Relaxed structures from a DFT study of Ge on C's site at the 90° Shockley partial in C (Fd-3m)

They can include metastable forms and reference structures, such as a clean host or a free molecule. Learned potentials proposed many of the starting structures, and made any amorphous part.

The defect in the dipole's cell (C575Ge, charge -1, net moment 1 μB), relaxed in r2SCAN:
576
Lattice="12.3639 -12.4029 0.0097 13.8274 12.4029 -0.0127 0 0 10.0687" pbc="T T T"
C 12.932 -10.571 0.014
C 14.342 -10.037 0.017
C 9.912 -8.521 0.007
C 14.279 -8.493 0.012
C 11.363 -7.992 0.011
C 15.702 -7.961 0.009
C 11.339 -6.437 0.009
C 15.687 -6.435 0.008
C 12.797 -5.925 0.009
C 12.815 -4.38 0.008
C 17.142 -4.411 0.007
C 14.279 -3.874 0.006
C 18.59 -3.927 0.018
C 5.401 -3.842 0.002
C 9.896 -3.838 0.005
C 18.623 -2.399 0.027
C 9.959 -2.286 0.008
C 14.346 -2.333 0.004
C 2.362 -1.814 0.015
C 11.474 -1.789 0.006
C 2.199 -0.247 0.032
C 11.631 -0.244 0.017
C 0.712 0.262 0.014
C 4.984 0.318 0.046
C 13.114 0.26 0.003
C 13.256 1.806 0.005
C 4.838 1.893 0.007
C 9.003 1.929 0.018
C 19.184 2.216 0.019
C 14.741 2.313 0
C 10.436 2.376 0.006
C 19.252 3.824 0.017
C 10.49 3.901 0.005
C 14.818 3.859 0.002
C 11.937 4.394 0.003
C 16.3 4.366 0.002
C 7.639 5.946 -0.002
C 11.958 5.925 0.002
C 16.319 5.923 0.001
C 9.081 6.435 0.011
C 13.403 6.439 0
C 17.788 6.447 0.002
C 9.075 7.944 0.024
C 13.386 7.979 -0.002
C 17.769 8.013 -0.003
C 10.502 8.46 -0.003
C 14.824 8.504 -0.002
C 14.76 10.05 -0.003
C 20.07 -1.938 0.114
C 8.78 0.446 0.173
C 20.386 -0.456 0.405
C 7.279 0.458 0.842
C 21.908 -0.444 1.084
C 6.951 1.944 1.139
C 7.661 -3.809 1.234
C 7.675 -2.232 1.203
C 9.263 -1.738 1.249
C 18.059 -0.349 1.233
C 15.285 0.239 1.24
C 24.744 0.234 1.246
C 8.332 2.475 1.248
C 5.484 4.459 1.231
C 10.762 -10.598 1.269
C 12.182 -10.056 1.273
C 12.107 -8.507 1.27
C 16.427 -8.47 1.262
C 9.154 -7.983 1.27
C 13.544 -7.983 1.27
C 9.144 -6.424 1.265
C 13.523 -6.441 1.268
C 17.842 -6.439 1.255
C 19.285 -5.956 1.265
C 6.172 -5.922 1.27
C 10.607 -5.911 1.268
C 14.968 -5.926 1.266
C 19.289 -4.457 1.277
C 10.62 -4.358 1.267
C 14.986 -4.394 1.265
C 6.168 -4.339 1.26
C 20.72 -3.969 1.313
C 12.1 -3.857 1.267
C 16.436 -3.898 1.264
C 16.49 -2.365 1.261
C 3.132 -2.32 1.275
C 12.168 -2.313 1.268
C 17.934 -1.893 1.268
C 22.116 -1.943 1.26
C 4.591 -1.759 1.283
C 13.655 -1.809 1.263
C 13.794 -0.264 1.256
C 4.439 -0.198 1.343
C 9.521 -0.189 1.311
C 2.895 0.292 1.304
C 10.976 0.283 1.283
C 19.686 1.616 1.339
C 11.107 1.832 1.269
C 15.441 1.783 1.255
C 2.718 1.855 1.269
Ge 21.456 2.172 1.26
C 12.569 2.33 1.265
C 16.958 2.278 1.256
C 4.105 2.404 1.26
C 17.025 3.837 1.26
C 12.64 3.871 1.262
C 8.35 3.96 1.258
C 21.481 4.013 1.259
C 18.518 4.347 1.273
C 9.789 4.425 1.262
C 14.105 4.38 1.261
C 9.802 5.935 1.267
C 14.128 5.924 1.26
C 18.53 5.931 1.264
C 11.239 6.439 1.262
C 15.588 6.442 1.259
C 11.225 7.964 1.261
C 15.568 7.994 1.258
C 12.652 8.488 1.257
C 17.022 8.529 1.258
C 12.595 10.025 1.251
C 14.006 10.563 1.254
C 13.858 12.133 1.254
C 20.716 -2.472 1.35
C 19.478 0.118 1.46
C 7.376 -0.158 2.317
C 6.21 2.47 2.435
C 12.935 -10.57 2.533
C 14.343 -10.035 2.534
C 9.909 -8.523 2.533
C 14.279 -8.494 2.529
C 11.362 -7.993 2.529
C 15.702 -7.968 2.525
C 6.907 -6.432 2.545
C 11.339 -6.439 2.527
C 15.686 -6.443 2.524
C 8.392 -5.909 2.525
C 12.797 -5.926 2.526
C 17.122 -5.939 2.518
C 12.815 -4.381 2.525
C 17.132 -4.43 2.523
C 8.396 -4.332 2.513
C 18.572 -3.965 2.528
C 14.279 -3.875 2.524
C 5.432 -3.812 2.525
C 9.89 -3.831 2.526
C 18.586 -2.482 2.538
C 22.826 -2.409 2.528
C 9.943 -2.276 2.531
C 14.345 -2.334 2.521
C 5.391 -2.217 2.515
C 2.354 -1.817 2.529
C 11.468 -1.785 2.532
C 15.806 -1.838 2.518
C 7.023 -1.696 2.451
C 15.93 -0.29 2.506
C 24.055 -0.312 2.492
C 2.193 -0.247 2.538
C 11.624 -0.243 2.546
C 17.38 0.179 2.481
C 22.543 0.171 2.49
C 0.716 0.262 2.522
C 13.117 0.261 2.53
C 13.259 1.806 2.523
C 4.813 1.942 2.526
C 8.972 1.878 2.517
C 14.744 2.312 2.519
C 23.843 2.313 2.544
C 10.421 2.354 2.524
C 19.248 3.821 2.548
C 10.482 3.891 2.521
C 14.819 3.859 2.519
C 6.205 3.966 2.472
C 11.934 4.388 2.52
C 16.302 4.366 2.52
C 20.744 4.405 2.537
C 7.635 4.454 2.509
C 11.955 5.922 2.519
C 16.322 5.927 2.518
C 7.64 5.953 2.52
C 9.083 6.436 2.53
C 13.402 6.437 2.518
C 17.795 6.454 2.52
C 9.078 7.941 2.545
C 13.384 7.978 2.516
C 17.779 8.029 2.515
C 10.5 8.465 2.524
C 14.821 8.503 2.515
C 14.756 10.048 2.513
C 11.857 10.536 2.51
C 19.969 -1.95 2.648
C 8.828 0.318 2.553
C 17.619 1.739 2.556
C 19.17 2.22 2.596
C 5.034 0.446 2.698
C 22.466 1.696 2.672
C 19.631 -0.468 2.944
C 6.526 0.454 3.376
C 18.131 -0.453 3.616
C 6.854 1.933 3.67
C 10.781 -10.588 3.798
C 12.194 -10.054 3.799
C 12.111 -8.506 3.79
C 16.426 -8.464 3.788
C 9.16 -8.006 3.79
C 13.546 -7.982 3.788
C 9.136 -6.438 3.783
C 13.523 -6.441 3.786
C 17.844 -6.439 3.775
C 19.285 -5.95 3.788
C 6.173 -5.919 3.793
C 10.604 -5.92 3.785
C 14.967 -5.929 3.783
C 10.618 -4.364 3.783
C 14.984 -4.398 3.783
C 19.289 -4.448 3.797
C 6.167 -4.341 3.784
C 20.723 -3.961 3.819
C 12.1 -3.86 3.784
C 16.431 -3.906 3.781
C 7.657 -3.809 3.771
C 16.481 -2.382 3.78
C 3.122 -2.329 3.781
C 12.171 -2.316 3.785
C 7.668 -2.227 3.752
C 17.914 -1.936 3.77
C 22.089 -1.906 3.785
C 4.56 -1.76 3.779
C 13.657 -1.81 3.781
C 9.224 -1.739 3.81
C 13.797 -0.264 3.784
C 21.95 -0.342 3.752
C 4.291 -0.191 3.84
C 15.278 0.239 3.772
C 24.75 0.241 3.76
C 2.846 0.287 3.807
C 10.927 0.29 3.818
C 11.098 1.832 3.788
C 15.432 1.788 3.785
C 2.714 1.859 3.787
C 12.568 2.328 3.781
C 16.936 2.286 3.787
C 21.605 2.281 3.838
C 4.105 2.419 3.786
C 8.296 2.394 3.758
C 17.02 3.843 3.783
C 8.333 3.923 3.767
C 12.64 3.871 3.779
C 21.528 3.856 3.786
C 9.779 4.407 3.778
C 14.105 4.379 3.778
C 18.518 4.352 3.792
C 5.487 4.455 3.752
C 9.796 5.926 3.784
C 14.128 5.923 3.777
C 18.529 5.933 3.783
C 11.237 6.431 3.778
C 15.587 6.44 3.776
C 11.225 7.956 3.777
C 15.566 7.992 3.774
C 12.651 8.488 3.774
C 17.018 8.524 3.773
C 12.595 10.029 3.77
C 14.009 10.564 3.771
C 13.867 12.134 3.764
C 20.712 -2.457 3.853
C 9.374 -0.194 3.857
C 20.121 1.714 3.863
C 20.491 0.17 3.983
C 6.433 -0.176 4.831
C 9.913 -8.522 5.05
C 14.281 -8.492 5.047
C 11.364 -7.992 5.048
C 15.704 -7.96 5.044
C 6.918 -6.456 5.047
C 11.339 -6.439 5.044
C 15.688 -6.435 5.042
C 8.392 -5.923 5.039
C 12.797 -5.925 5.044
C 17.129 -5.929 5.036
C 12.815 -4.381 5.043
C 17.143 -4.411 5.042
C 8.4 -4.346 5.029
C 14.28 -3.874 5.041
C 5.401 -3.841 5.04
C 9.894 -3.841 5.04
C 22.825 -2.428 5.036
C 5.344 -2.288 5.029
C 9.959 -2.288 5.043
C 14.347 -2.332 5.04
C 11.473 -1.79 5.041
C 15.818 -1.836 5.033
C 6.799 -1.722 4.963
C 15.985 -0.295 5.004
C 24.09 -0.291 5.017
C 17.54 0.191 4.964
C 22.638 0.183 4.989
C 13.113 0.26 5.038
C 17.687 1.737 5.013
C 13.255 1.806 5.041
C 4.839 1.893 5.041
C 14.74 2.313 5.038
C 23.818 2.329 5.046
C 10.435 2.376 5.04
C 6.212 2.45 4.967
C 19.266 3.815 5.048
C 10.49 3.901 5.039
C 14.818 3.859 5.038
C 6.201 3.956 5.001
C 7.634 4.444 5.023
C 11.937 4.394 5.037
C 16.301 4.366 5.039
C 20.755 4.355 5.04
C 7.639 5.946 5.032
C 11.958 5.925 5.037
C 16.32 5.923 5.037
C 9.081 6.435 5.045
C 13.403 6.439 5.035
C 17.789 6.446 5.039
C 13.385 7.979 5.033
C 17.769 8.012 5.033
C 10.502 8.458 5.033
C 14.823 8.505 5.033
C 14.759 10.051 5.033
C 11.856 10.538 5.025
C 12.939 -10.568 5.054
C 14.346 -10.037 5.054
C 18.59 -3.927 5.053
C 18.625 -2.398 5.062
C 20.069 -1.938 5.15
C 2.363 -1.814 5.05
C 2.201 -0.247 5.068
C 11.63 -0.244 5.052
C 0.715 0.263 5.052
C 4.985 0.318 5.081
C 22.366 1.762 5.07
C 9.003 1.929 5.052
C 19.252 2.227 5.069
C 9.075 7.943 5.058
C 8.78 0.447 5.208
C 20.397 -0.459 5.443
C 7.279 0.458 5.876
C 21.895 -0.454 6.125
C 7.675 -2.232 6.238
C 6.951 1.944 6.173
C 10.758 -10.587 6.305
C 12.185 -10.052 6.307
C 12.111 -8.505 6.305
C 16.429 -8.469 6.296
C 9.148 -8.024 6.305
C 13.547 -7.981 6.304
C 9.128 -6.447 6.3
C 13.524 -6.44 6.302
C 17.842 -6.439 6.289
C 19.285 -5.957 6.3
C 6.178 -5.934 6.304
C 10.601 -5.925 6.303
C 14.97 -5.925 6.3
C 19.289 -4.458 6.311
C 10.615 -4.365 6.301
C 14.988 -4.391 6.3
C 6.17 -4.343 6.294
C 20.72 -3.971 6.348
C 12.098 -3.861 6.302
C 16.44 -3.894 6.299
C 7.661 -3.811 6.268
C 16.497 -2.358 6.296
C 3.132 -2.32 6.309
C 12.167 -2.315 6.302
C 22.114 -1.95 6.294
C 17.948 -1.882 6.303
C 4.591 -1.758 6.317
C 13.655 -1.81 6.297
C 9.262 -1.739 6.284
C 13.795 -0.265 6.29
C 18.09 -0.322 6.267
C 9.521 -0.189 6.345
C 15.289 0.239 6.274
C 24.744 0.242 6.282
C 2.898 0.293 6.338
C 10.976 0.283 6.318
C 11.106 1.832 6.303
C 15.446 1.783 6.289
C 2.723 1.856 6.303
C 21.54 2.22 6.303
C 12.568 2.33 6.3
C 16.974 2.276 6.29
C 4.108 2.404 6.294
C 8.332 2.475 6.283
C 17.032 3.835 6.294
C 21.493 3.822 6.296
C 12.639 3.871 6.297
C 8.35 3.959 6.292
C 18.528 4.34 6.308
C 9.788 4.425 6.297
C 14.105 4.38 6.295
C 5.484 4.459 6.265
C 9.802 5.935 6.302
C 14.128 5.924 6.294
C 18.534 5.925 6.298
C 11.239 6.438 6.296
C 15.588 6.442 6.293
C 11.226 7.962 6.295
C 15.568 7.995 6.292
C 12.65 8.489 6.291
C 17.022 8.529 6.292
C 12.592 10.03 6.285
C 14.004 10.565 6.288
C 13.859 12.136 6.289
C 20.715 -2.476 6.385
C 4.44 -0.197 6.377
C 19.896 1.695 6.368
C 19.544 0.155 6.501
C 7.376 -0.158 7.351
C 8.395 -4.337 7.545
C 5.392 -2.217 7.548
C 7.023 -1.695 7.485
C 15.938 -0.287 7.536
C 24.042 -0.298 7.513
C 17.395 0.186 7.508
C 22.488 0.19 7.468
C 22.334 1.76 7.511
C 14.744 2.312 7.55
C 23.808 2.319 7.539
C 6.211 2.47 7.47
C 6.205 3.966 7.507
C 7.635 4.454 7.543
C 13.384 7.977 7.549
C 17.779 8.029 7.548
C 14.821 8.503 7.549
C 14.756 10.048 7.546
C 11.851 10.541 7.54
C 12.941 -10.568 7.562
C 14.347 -10.034 7.566
C 9.909 -8.527 7.559
C 14.281 -8.493 7.562
C 11.363 -7.995 7.561
C 15.704 -7.967 7.559
C 6.917 -6.457 7.56
C 11.338 -6.442 7.56
C 15.687 -6.442 7.558
C 8.39 -5.919 7.554
C 12.797 -5.926 7.56
C 17.123 -5.939 7.552
C 12.815 -4.382 7.559
C 17.134 -4.428 7.557
C 18.573 -3.964 7.562
C 14.28 -3.874 7.557
C 5.432 -3.811 7.555
C 9.889 -3.835 7.559
C 18.589 -2.479 7.571
C 22.825 -2.413 7.558
C 9.942 -2.278 7.564
C 14.346 -2.334 7.555
C 2.355 -1.817 7.562
C 11.467 -1.786 7.565
C 15.81 -1.836 7.551
C 2.195 -0.247 7.571
C 11.624 -0.243 7.58
C 0.72 0.263 7.554
C 8.828 0.318 7.587
C 13.117 0.26 7.564
C 17.65 1.737 7.569
C 13.258 1.806 7.556
C 4.814 1.943 7.56
C 8.971 1.878 7.551
C 19.245 2.233 7.615
C 10.421 2.354 7.558
C 19.262 3.815 7.586
C 10.481 3.891 7.556
C 14.82 3.859 7.551
C 11.933 4.388 7.555
C 16.304 4.366 7.551
C 20.755 4.352 7.559
C 11.955 5.921 7.554
C 16.323 5.926 7.55
C 7.64 5.953 7.555
C 9.083 6.435 7.565
C 13.402 6.437 7.552
C 17.796 6.452 7.552
C 9.078 7.939 7.579
C 10.501 8.463 7.557
C 19.971 -1.949 7.681
C 5.035 0.446 7.732
C 19.642 -0.462 7.977
C 6.526 0.454 8.411
C 18.134 -0.451 8.647
C 6.854 1.933 8.705
C 10.78 -10.589 8.803
C 12.193 -10.054 8.811
C 12.111 -8.506 8.819
C 16.426 -8.464 8.823
C 9.16 -8.006 8.818
C 13.546 -7.982 8.821
C 9.136 -6.438 8.814
C 13.523 -6.441 8.819
C 17.844 -6.439 8.809
C 19.285 -5.95 8.822
C 6.173 -5.918 8.812
C 10.604 -5.92 8.817
C 14.967 -5.928 8.817
C 10.618 -4.364 8.816
C 14.984 -4.398 8.817
C 19.289 -4.449 8.831
C 6.167 -4.34 8.808
C 12.101 -3.86 8.817
C 16.431 -3.905 8.815
C 7.657 -3.809 8.802
C 16.482 -2.381 8.813
C 3.122 -2.329 8.815
C 12.171 -2.316 8.818
C 7.668 -2.227 8.785
C 17.916 -1.934 8.802
C 22.088 -1.907 8.806
C 4.56 -1.76 8.812
C 13.657 -1.81 8.814
C 9.224 -1.739 8.843
C 13.798 -0.264 8.816
C 21.946 -0.345 8.758
C 15.279 0.24 8.801
C 24.749 0.239 8.781
C 2.846 0.287 8.84
C 11.098 1.832 8.822
C 15.434 1.787 8.808
C 2.714 1.859 8.82
C 12.568 2.328 8.815
C 16.939 2.285 8.804
C 21.605 2.28 8.778
C 4.105 2.419 8.821
C 8.296 2.394 8.793
C 17.021 3.842 8.812
C 8.333 3.923 8.802
C 12.64 3.871 8.813
C 21.529 3.856 8.81
C 9.779 4.407 8.813
C 14.105 4.378 8.811
C 18.518 4.352 8.824
C 5.487 4.455 8.786
C 9.796 5.925 8.818
C 14.128 5.923 8.81
C 18.529 5.933 8.813
C 11.237 6.431 8.812
C 15.587 6.44 8.809
C 11.225 7.956 8.81
C 15.566 7.992 8.807
C 12.651 8.487 8.806
C 17.018 8.524 8.806
C 12.596 10.028 8.8
C 14.009 10.564 8.802
C 13.867 12.133 8.791
C 20.723 -3.962 8.853
C 20.712 -2.459 8.885
C 4.291 -0.191 8.875
C 9.374 -0.194 8.891
C 10.927 0.29 8.852
C 20.12 1.716 8.883
C 20.491 0.17 9.02
C 6.432 -0.176 9.865
C 22.49 1.687 9.914
C 6.799 -1.722 9.997
C 15.98 -0.296 10.034
C 24.103 -0.311 10.036
C 17.524 0.185 9.994
C 22.669 0.154 9.971
C 17.659 1.738 10.028
C 23.851 2.318 10.04
C 6.212 2.45 10.002
C 6.201 3.956 10.035
C 6.907 -6.43 10.062
C 8.394 -5.912 10.068
C 17.128 -5.93 10.07
C 8.401 -4.341 10.06
C 22.826 -2.426 10.067
C 5.344 -2.288 10.062
C 15.815 -1.838 10.065
C 7.634 4.444 10.058
C 20.744 4.412 10.06
C 11.862 10.531 10.055
